Simulation summary

| Formula | Symmetry | Method | Energy of mixing from AlN and InN in the P42/mnm structure [meV/atom] |
|---|---|---|---|
| aluminum indium nitride (AlIn₃N₄) | Amm2, #38 | r²SCAN+D3(BJ) | 63.27 |